DFT results

Formula  Case  Method  Remark  Result
H-covered Ge(001)-2×1  those unreacted Ge-H bonds that were held in place (14 per cell) around the step H* + H* → H2(g) (with both atoms from the first of two neighbouring top atoms that aren't dimerised (GeH-H and GeH-H); each site atom also has an outer H), 2.6 nm² cell  finite-field PBEsol  not checked against measurements; the product may have lower forms; each bond is taken as a local mode  ΣI_IR of their stretches (after the step, E ∥ surface normal) 332 km/mol
(OH + H)/AlN(10$\bar{1}$0) at full coverage (one OH atop each surface Al, one H atop each surface N)  those unreacted O-H bonds that were held in place (2 per cell) around the step O-H* + MoO2Cl2 → O-MoO2Cl* + HCl, 0.9 nm² cell  finite-field PBEsol  not checked against measurements; each bond is taken as a local mode  total integrated IR intensity of their stretching bands before the step (out-of-plane polarization) 21 km/mol
(110)-oriented silicon with hydrogen surface termination outside the reaction site  those unreacted Si-H bonds that were held in place (6 per cell) around the step SiCl4(g) → SiCl3* + Cl* (at two bonded surface atoms (bare Si and bare Si)), 1.3 nm² cell  finite-field PBEsol  not checked against measurements; the product may have lower forms; each bond is taken as a local mode  ΣI_IR of their stretches (after the step, E ∥ surface normal) 23 km/mol
hydroxylated monoclinic HfO2(-111), with 2.3 terminal OH and 2.3 bridging OH per nm²  those unreacted O-H bonds that were held in place (4 per cell) around the step OH* + CF3COOH → O2CCF3* + H2O, 1.3 nm² cell  finite-field PBEsol  not checked against measurements; the product may have lower forms; each bond is taken as a local mode  ΣI_IR of their stretches (after the step, E ∥ surface normal) 92 km/mol
hydroxylated (0001) surface of α-Al$_2$O$_3$ at a bridging OH coverage of 15.3 nm⁻²  those unreacted O-H bonds that were held in place (18 per cell) around the step O-H* + SiH2Cl2 → O-SiH2Cl* + HCl, 1.4 nm² cell  finite-field PBEsol  not checked against measurements; each bond is taken as a local mode  total integrated IR intensity of their stretching bands before the step (out-of-plane polarization) 96 km/mol
diamond(111) with each topmost C atom bonded to one H atom  those unreacted C-H bonds that were held in place (11 per cell) around the step C-H* + MoO2Cl2 → C-MoO2Cl* + HCl, 0.9 nm² cell  finite-field PBEsol  not checked against measurements; each bond is taken as a local mode  total integrated IR intensity of their stretching bands before the step (out-of-plane polarization) 140 km/mol